Simulation summary

InGaZnO4 [#10], Mn_Ga center, Ga and Zn ordered in rows, charge 0, spin 2, about Cs symmetry, nucleus: Ga with 5 O at 1.87 to 2.18 Å, 3.33 Å from the atom with the most spin, mean of 2 alike by DD-PBE0 on HSE06 geometries (remark: the isotropic part lacks core polarization) => A_iso(⁶⁹Ga) 11.5 MHz, anisotropic part (A∥ − a_iso)/2 of the ⁶⁹Ga hyperfine interaction 0.69 MHz
amorphous SiO2 with 4.1 OH per nm², etch step (*O)3SiF + H2S(g) → (*O)2SiF(SH) + *OH (H2S breaking the Si-O back bond), at the Si that starts bonded to F at 1.58, O at 1.60, O at 1.61 and O at 1.63 Å, whose 1.63 Å bond breaks, 1.45 nm² cell by RPBE//r2SCAN+rVV10 (remark: r2SCAN+rVV10 missed its lab check on barriers; one patch of a glass that a learned potential made; one site of one small amorphous model; the reference surface relaxed to a lower form; the surface is metastable, as it has a lower form) => energy barrier from the adsorbed reactants to the transition state 1.79 eV, energy of the transition state with respect to the infinitely separated reactants 1.87 eV, ΔE‡_rev 2.29 eV, overall activation energy (maximum energy increase from any state to any subsequent state) 1.87 eV
dimer-reconstructed Si(100)-(2×1) surface with each dimer atom capped by one F, etch step (*Si)2(*SiF)Si• + ClF3(g) → (*Si)2(*SiF)SiF + ClF2(g) (the dangling bond taking F from ClF3), lateral cell area of 1.18 nm² by HSE06-D3(BJ)//r2SCAN+rVV10 (remark: not checked against measurements) => energy of adsorption before the reaction step (negative if bound) -0.37 eV
monoclinic HfO2 [#14], nearest-neighbor Vac_Hf–W_Hf pair, global-minimum configuration found for each charge state by HSE06 (remark: the supercell may bias an open shell's anisotropy; not checked against measurements) => (-2/-3) charge transition level above the VBM at -1.5% hydrostatic volume change 3.984 eV, (-2/-3) charge transition level above the VBM at +1.5% hydrostatic volume change 3.917 eV, CTL (-2/-3) referenced to the valence band edge, +2% in-plane biaxial strain on (001) 3.839 eV, Fermi level above E_V at which the stable charge state changes between -2 and -3, at -1% strain under uniaxial stress along [100] 3.976 eV, Fermi level above E_V at which the stable charge state changes between -2 and -3, at +1% strain under uniaxial stress along [100] 3.905 eV